When SrRuPF (P4/nmm) is calculated with PET-MAD-S 1.6 (machine-learned potential), the single-crystal elastic constant C44 is 38.60 GPa, the Hill-averaged Poisson ratio is 0.272, the longitudinal sound speed in the polycrystalline material is 5.037 km s⁻¹, the transverse elastic wave velocity in the polycrystal is 2.821 km s⁻¹ and the Debye temperature derived from elastic moduli is 360.5 K.

We ran DFT-r2SCAN on the (100) MgRu₂Sn₂ surface (P4/mbm) (t_film = 7.4 Å) and found that its N(E) within ~0.2 eV of E_F is 0.988 states/eV per atom.

We ran DFT-r2SCAN on the (001) surface of AuAl (P4/nmm) (15.8 Å film) and found that its ⟨d_NN⟩ is 2.560 angstrom, its distance between the top and bottom atomic planes of the slab is 13.74 angstrom and its smallest interatomic separation is 2.482 angstrom.

We ran DFT-PBEsol on the (010) NbNiGe surface (Pnma) (t_film = 7.5 Å) and found that its N(E) within ~0.2 eV of E_F is 0.912 states/eV per atom.

We ran MACE-MPA-0 (machine-learned potential) on SrBiO₃ (R3̄) and found that its E_form is -1.98 eV atom⁻¹.

When a neutral native O interstitial in Rb₄CuSi₂O₇ (P1̄) (28 atoms per supercell, pure elements as reference) is calculated with optPBE-vdW (remark: doubtful: it includes the strain energy of another functional's geometry), the energy of formation is 0.75 eV.

We ran vdW-DF3-opt1 on the (110) AuCuSi surface (F4̄3m) (t_film = 8.1 Å) and found that its surface energy is 1.05 J m⁻².

When TiNb₃Si₂ (Fmm2) is calculated with DFT-r2SCAN, the density is 6.603 g cm⁻³, the ⟨d_NN⟩ is 2.600 angstrom, the a-axis length is 5.062 angstrom, the unit cell dimension b is 8.744 angstrom, the cell length c is 8.699 angstrom and the mean Ti–neighbor distance (15 nearest neighbors) is 3.016 angstrom.

We ran AM05 on Cu3Au-type TiPt₃ and found that its N(E) within ~0.4 eV of E_F is 0.803 states/eV per atom.

When the (001) ZrNiSi₂ surface (Cmcm) (t_film = 5.7 Å) is calculated with BEEF-vdW (remark: doubtful: it includes the strain energy of another functional's geometry), the surface energy is 1.61 J m⁻².

When MgCdGa₇ (Imm2) is calculated with SevenNet-l3i5 (machine-learned potential) (remark: doubtful: it relaxed to a cell whose proportions differ from the given one's by over 8%), the highest zone-center phonon frequency of the computed cell is 199.6 cm-1 and the excess enthalpy over a mechanical mixture of I4/mmm MgCd₈ and I4/mmm MgGa₈ is 6.169 meV per atom.

We ran BLYP on a (110) film of nickel(II) selenide (~9 Å thick) and found that its N(E) within ~0.2 eV of E_F is 0.919 states/eV per atom.

We ran DFT (LDA) on the (100) Sr₂Pd₄As₃ surface (I4̄m2) (t_film = 6.4 Å) (remark: doubtful) and found that its N(E) within ~0.2 eV of E_F is 0.476 states/eV per atom.

We ran r2SCAN+SOC on the (100) surface of Pd3Au3Cu2 (Immm) (7.8 Å film) and found that its computed band-gap energy is 0.00 eV.

We ran r2SCAN+D3(BJ) on the (010) RbCO₂ surface (Pbam) (t_film = 5.6 Å) and found that its E_vac − E_F is 3.61 eV.

We ran DFT-r2SCAN on the (110) surface of Hf4PdCu (P4/mmm) (6.7 Å film) and found that its surface energy is 2.02 J m⁻².

When a neutral La vacancy (next to 3 Sn and 3 Te) in ordered La₃SnTe₁.₅S₀.₅ (P1̄) (36 atoms per supercell, pure elements as reference) is calculated with DFT-PBEsol, the energy of formation is 3.73 eV.

When the (010) Y₂CrMoCSi₂ surface (Cm) (t_film = 7.4 Å) is calculated with DFT-HSE06, the N(E) within ~0.2 eV of E_F is 0.217 states/eV per atom.

We ran SCAN on Si₁₀C₉Br (P3m1) (middle pair) (remark: doubtful: it includes the strain energy of another functional's geometry) and found that its binding energy E_b of the defect pair (negative for attraction) is -0.848 eV.

We ran HISS+SOC on a neutral Te vacancy (site 1 of 3) in ordered W₀.₇₅Mo₀.₂₅Se₀.₅Te₁.₅ (P6̄m2) (calculated in a cell of 36 atoms) and found that its computed largest gap near E_F is 0.487 eV and its computed energy gap between occupied and unoccupied states is 0.487 eV.

We ran DFT (LDA) on the (100) ordered Mg₀.₂Cd₀.₂Zn₀.₆Te surface (Imm2) (t_film = 8.8 Å) and found that its ionization energy is 5.50 eV.

We ran DFT-PBEsol on the (112̄0) strontium tin oxide surface (R3̄c) (t_film = 11.5 Å) and found that its surface energy is 1.23 J m⁻².

When silver chromium thiophosphate (P2/c) is calculated with PBEsol+DMFT (remark: not the ground state), the largest screened d-shell local moment in the paramagnetic phase is 3.142 μB and the maximum instantaneous local moment of a d shell is 3.350 μB.

When an Al-for-Zn substitution in CaMgYZn (F4̄3m) (sublattice concentration 1/8) is calculated with OFR2, the N(E) within ~0.4 eV of E_F is 0.688 states/eV per atom.

We ran DFT-HSE06 on La4PSe3 (I4/mmm) and found that its N(E) within ~0.4 eV of E_F is 0.386 states/eV per atom, its arithmetic mean of the Voigt and Reuss shear moduli is 41.67 GPa, its Hill Young's modulus E_H is 105.6 GPa, its single-crystal elastic constant C11 is 186.3 GPa, its single-crystal elastic constant C12 is 22.54 GPa and its single-crystal elastic constant C13 is 20.65 GPa.

We ran DFT-PBEsol on a La-for-Ca substitution in ordered CsCaP₀.₅As₀.₅ (P4mm) (sublattice concentration 1/8) (remark: doubtful) and found that its total magnetic moment per cell is 0.188 μB and its largest atomic spin magnetic moment is 0.010 μB.

When YAgPb₂S₄ (P2/m) is calculated with DFT-r2SCAN, the E_form is -1.07 eV atom⁻¹.

When HfZrCu6 (R-3) is calculated with vdW-DF3-opt2 (remark: doubtful: it includes the strain energy of another functional's geometry), the E_form is -0.12 eV atom⁻¹.

When neutral Cd on the Zn site in ordered Mg₀.₂₅Cd₀.₂₅Zn₀.₅O (P4̄2m) (32 atoms per supercell, pure elements as reference) is calculated with r2SCAN+D3(BJ), the energy of formation is 0.96 eV.

When the (100) beryllium diphosphide surface (P2₁/c) (t_film = 7.9 Å) is calculated with DFT-HSE06, the ⟨d_NN⟩ is 2.128 angstrom, the distance between the top and bottom atomic planes of the slab is 6.465 angstrom and the smallest interatomic separation is 2.125 angstrom.

We ran PBEsol+DMFT on a neutral Cr vacancy (8-fold site) in Cr₃Al₄ (I4/mmm) (calculated in a cell of 35 atoms) and found that its largest screened d-shell local moment in the paramagnetic phase is 1.810 μB and its maximum instantaneous local moment of a d shell is 2.601 μB.

When Ti3Ru4Zn (R-3m) is calculated with PET-MAD-S 1.6 (machine-learned potential), the V/N is 14.2 Å³ per atom.